CHGNet 0.3.0 (machine-learned potential) run on ordered Sc0.75Al0.25N (space group Cmmm), +2% uniaxial strain along [001], other dimensions held (remark: without LO-TO splitting) finished: top optical phonon = 638 cm⁻¹
r2SCAN meta-GGA run on BaNiO6SrW (space group F-43m), +0.8% uniaxial strain along [001] finished: net moment = 0.20 μB per atom
SevenNet-l3i5 (machine-learned potential) run on Ba3Si6N4O9 (space group P3) finished: volume = 14.6 Å³ per atom
DFT (PBE) run on CdHgSTe (space group P2), +1.5% biaxial strain in the (100) plane finished: volume = 28.8 Å³ per atom